Simulation summary

When hexagonal EuAgBi in P6_3/mmc is calculated with DFT (LDA), the magnetic moment is 2.32 Bohr magnetons per atom.
When Cu2SiO4 in I41/amd (+0.75% uniaxial strain along [001]) is calculated with MACE-MPA-0 (machine-learned potential) (remark: doubtful: it relaxed to a cell whose proportions differ from the given one's by over 8%), the V/N is 11.8 A^3/atom.